DFT results

## periodic (110) heterostructure of alternating SrTiO3 and SrZrO3 perovskite layers, 2/2 period, free-standing, monoclinic Pc, a_pc ≤ b_pc
LDA results
remark: not checked against measurements; omits the quantum motion that keeps real SrTiO3 non-polar
mean Ti polar displacement along the a axis: 0.008 Å
average b-axis polar displacement of titanium atoms: 0.008 Å
mean Ti polar displacement along the c axis: 0.138 Å

## (Sb, N) co-doped anatase TiO2 (1 Sb_Ti + 1 N_O in 16 f.u.), most stable configuration found, fully relaxed, Pm symmetry, ideal anatase axes, a ≤ b
LDA results
remark: not checked against measurements; includes local shifts around the defects
mean Ti polar displacement along the a axis: 0.000 Å
average b-axis polar displacement of titanium atoms: 0.001 Å
mean Ti polar displacement along the c axis: 0.008 Å
ionic contribution to the polarization based on formal charges: 1.4 μC/cm²

## perovskite cell of 8 BaTiO3 units with co-substitution of 1 Ba by Bi and 1 Ti by Sc, one quasi-random supercell, stress: none, space group: R3m, pseudocubic axes: a ≤ b ≤ c
PBEsol results
remark: not checked against measurements; includes local shifts around the defects
mean Ti polar displacement along the a axis: 0.110 Å
average b-axis polar displacement of titanium atoms: 0.110 Å
mean Ti polar displacement along the c axis: 0.110 Å

## rutile TiO2 with 1 Dy for Ti and 1 Ta for Ti in 16 formula units, lowest arrangement found, stress-free, space group Cm, the ideal rutile cell's axes a ≤ b
PBEsol results
remark: not checked against measurements; the rutile cell can't hold a distortion that may lower it; functionals disagree on how polar it is; undoped rutile TiO2 comes out much too soft; includes local shifts around the defects
mean Ti polar displacement along the a axis: 0.002 Å
average b-axis polar displacement of titanium atoms: 0.002 Å
mean Ti polar displacement along the c axis: 0.073 Å
ionic contribution to the polarization based on formal charges: 13.5 μC/cm²

## anatase TiO2 supercell of 16 formula units containing 2 W substituted for Ti and 1 Ti vacancy, lowest-energy configuration found, zero stress, space group C2, axes of the ideal anatase cell with a ≤ b
r2SCAN+rVV10 results
remark: not checked against measurements; includes local shifts around the defects
mean Ti polar displacement along the a axis: 0.008 Å
average b-axis polar displacement of titanium atoms: 0.008 Å
mean Ti polar displacement along the c axis: 0.000 Å
ionic contribution to the polarization based on formal charges: 2.7 μC/cm²